DFT results

compound; space group; system; theory; remark; result
BaAl(BO3)F2; P63/m; -; the RPA on formation and cohesion (on r2SCAN's orbitals); -; "cohesive energy by the RPA 5.90 eV per atom; formation energy by the RPA -3.47 eV per atom"
AlHfVO6; Cm; -; r2SCAN; -; "density 6.05 g/cm³; energy above competing phases 75 meV/atom; cohesive energy 6.62 eV/atom"
Cs3BaInSn3; C2/c; (001) facet; r2SCAN; -; surface energy 0.17 J/m²
SiTeI2; Pna21; -; diffusion Monte Carlo on cohesion (with LDA's fixed nodes, against r2SCAN); -; correction by diffusion Monte Carlo to the cohesive energy 0.08 eV per atom
Ba2CrRuO6; P63mc; -; r2SCAN; -; "density 6.54 g/cm³; energy above competing phases -29 meV/atom; cohesive energy 5.51 eV/atom"
TlGeSe3; Aea2; -; r2SCAN; -; energy of formation -0.34 eV per atom
LaTaCuSi; P4/nmm; -; r2SCAN; the magnetic order is undecided; net moment 0.00 μB per atom
NiC (nickel monocarbide); P-3m1; -; r2SCAN+rVV10; -; "density 5.82 g/cm³; energy above competing phases 174 meV/atom; cohesive energy 6.14 eV/atom; states at Fermi level 0.54 per eV per atom"
Zr2PtGe; P21/m; -; r2SCAN; -; net moment 0.00 μB per atom
Sr8ScAl3Ru4O24; Pm-3m; -; r2SCAN, by a search for non-collinear orders; -; net moment with spins free to turn 0.27 μB per formula unit
Ni2Ga2O5; P2; -; r2SCAN+U; -; "largest atomic moment 1.68 μB; magnetisation 0.00 T; lead of parallel spins over the best other order -69 meV per magnetic atom"
AgCuHgSiS4; I-4; -; derived from r2SCAN and from the RPA on the volume (on r2SCAN's orbitals); -; shrinkage by the RPA 0.0 %
TiGeNbTe4; P-1; -; r2SCAN+rVV10; -; energy of formation -0.60 eV per atom
ScTi4Cu8Zn3; Pm-3m; -; PBEsol; -; "density 7.22 g/cm³; energy above competing phases 87 meV/atom; states at Fermi level 0.71 per eV per atom"
KNi5Cu3; P63/mmc; -; r2SCAN; the magnetic order is undecided; net moment 0.00 μB per atom
Si3B22C4; P1; (01-1) facet; r2SCAN; may be polar; surface energy 2.60 J/m²
HfMo3O6; P-1; -; r2SCAN; the magnetic order is undecided; "largest atomic moment 0.09 μB; magnetisation 0.02 T; size of the spin polarisation at Fermi level 6 %; lead of parallel spins over the best other order 1 meV per magnetic atom"
ZrMnGe; Pnma; (112) surface; r2SCAN; -; surface energy 1.75 J/m²
YIr2In; Fm-3m; -; r2SCAN; -; energy of formation -0.56 eV per atom
MnBi2; P-3m1; -; r2SCAN with spin-orbit coupling, self-consistent; -; "self-consistent anisotropy constant K in r2SCAN -2.65 MJ/m³; self-consistent anisotropy energy per magnetic atom in r2SCAN -1.321 meV"
Sr3Y2Fe2Nb2As2N6S; I4/mmm; -; r2SCAN; -; "largest atomic moment 2.85 μB; magnetisation 0.00 T; lead of parallel spins over the best other order -340.8 meV per magnetic atom"
Be7SiB2C2; Fd-3m; -; HSE06; -; calculated least direct gap 0.94 eV
LiMgCr6GaC3; P2/m; -; PBEsol+DMFT at 600 K with a fixed double counting, paramagnetic; -; "paramagnet's gap by DMFT 0.0 eV; mass enhancement by DMFT 1.44; electronic heat capacity coefficient γ by DMFT, per formula unit 27.5 mJ/(mol K²); largest instantaneous local moment along one axis by DMFT 2.07 μB; paramagnet's largest lasting local moment along one axis by DMFT 0.57 μB"
Fe6SeO12; R-3; -; r2SCAN; -; bulk modulus 201 GPa